Calculated properties

Crystal; Case; Theory; Remark; Length of the shortest adsorbate-to-surface Al-O bond [Å]; Largest Al-H bond length change upon adsorption [Å]; Largest Al-C bond length change upon adsorption [Å]
AlHMe2 adsorbed on amorphous SiO2 with 4.1 OH per nm²; coverage 0.69 per nm², intact; r2SCAN+rVV10; "one small patch, and a learned potential made the glass; the surface is metastable, as it has a lower form; at best metastable, as a reacted form is lower in r2SCAN+rVV10"; 1.97; 0.060; 0.010